| compound | symmetry | case | observed | method | result |
|---|---|---|---|---|---|
| ScAlN2 | P-4m2 | -1% biaxial strain in the (001) plane | - | evGW0@r2SCAN | computed minimum vertical band gap 4.553 eV |
| trigonal Hf4TiS6Se4 | P3m1 | - | - | HSEsol | computed minimum vertical band gap 0.966 eV |
| MgCdZn3O5 | Imm2 | - | - | PBEsol | computed minimum vertical band gap 0.592 eV |
| rhombohedral sodium lithium strontium phosphide (Na2Li2SrP2) | R-3m | - | - | PBEsol+D3(BJ) | computed minimum vertical band gap 1.169 eV |
| LT-zirconium(IV) molybdate | - | - | - | Hartree-Fock | computed minimum vertical band gap 13.13 eV |
| monoclinic K3GeSe3 | C2/m | -1.2% biaxial strain in the (010) plane | - | GW (G₀W₀@r2SCAN) | computed minimum vertical band gap 3.739 eV |
| ZrTi3S8 | R-3m | at 1.5 GPa | - | HISS | computed minimum vertical band gap 0.675 eV |
| rhombohedral WSTe | R3m | at 3 GPa | - | HSE06+D3(BJ) | computed minimum vertical band gap 2.034 eV |
| rhombohedral hafnium niobium selenide (HfNb3Se6) | R-3 | - | - | DD-r2SCANH | computed minimum vertical band gap 1.120 eV |
| CuAgAl2C2O2Cl8 | P1 | +1.5% uniaxial strain along [010] | - | HSE06+D3(BJ) | computed minimum vertical band gap 5.464 eV |
| tetragonal mercury zinc selenide (Hg3ZnSe4) | I-42m | - | - | HSE06 | computed minimum vertical band gap 0.369 eV; orientationally averaged effective hole mass (harmonic average) 0.088 m₀ |
| rhombohedral calcium lead telluride (CaPbTe2) | R-3m | - | - | rMS-RPBEl | computed minimum vertical band gap 1.681 eV |
| tetragonal silver tetrachlorogallate (AgGaCl4) | I-4 | - | - | HSEsol | computed minimum vertical band gap 4.867 eV |
| trigonal La4Sb2S3 | P-3m1 | - | - | HSE06+D3(BJ) | computed minimum vertical band gap 1.235 eV; orientationally averaged effective hole mass (harmonic average) 0.368 m₀; modulus of rigidity (Hill average) 12.22 GPa; E_VRH 33.58 GPa; elastic tensor component C11 95.95 GPa; elastic tensor component C12 36.75 GPa |
| tetragonal MgGa2GeN4 | I-42m | - | - | r2SCAN | computed minimum vertical band gap 2.616 eV |
| trigonal barium metatantalate (BaTa2O6) | P-31m | - | BaTa2O6 (tetragonal, P4/mbm): band gap = 3.8 eV | PBEsol | computed minimum vertical band gap 4.410 eV |